Hf5C4O [R-3m] by AM05 → electronic DOS in a window of about ±0.2 eV centered on the Fermi energy 0.270 states/eV per atom
MgCdPt3Si [R3m, #160] by v2-sregTM → electronic DOS in a window of about ±0.2 eV centered on the Fermi energy 0.214 states/eV per atom
CoNi [Pmma], at 10 GPa by HSE06 → electronic DOS in a window of about ±0.2 eV centered on the Fermi energy 0.375 states/eV per atom, spin polarization around the Fermi energy -48.44 %, largest local magnetic moment (spin contribution) 2.151 Bohr magnetons; vs experiment: CoNi (Fm-3m) at ambient pressure: ordered moment 1.8 μB (for Co, neutron diffraction)
Hf2Zr2NbN5 [R-3m, #166] by rev-vdW-DF2 (remark: doubtful) → electronic DOS in a window of about ±0.2 eV centered on the Fermi energy 0.370 states/eV per atom